First-principles data

According to MACE-MPA-0 (machine-learned potential), a substitutional antimony dopant (SbTe) in trigonal Te (space group P3221) (1 in 27) (remark: doubtful) has a ΔE_sub of -0.3 eV.
At the PET-OMat-S (machine-learned potential) level, Zn2Cd2SSeTe2 (space group Pm) shows a polycrystalline shear modulus in the Voigt-Reuss-Hill approximation of 18.58 GPa, a Young's modulus (Voigt–Reuss–Hill average) of 48.89 GPa, a highest phonon frequency at q = 0 for the cell used in the calculation of 271.6 cm^-1, an energy of mixing ΔE_mix (reference states: Cd4SSeTe2 and Zn4SSeTe2, both in space group R3m) of 11.59 meV/atom, a Hill-averaged Poisson ratio of 0.316 and a longitudinal wave speed c_L in a polycrystal of 3.636 km/s.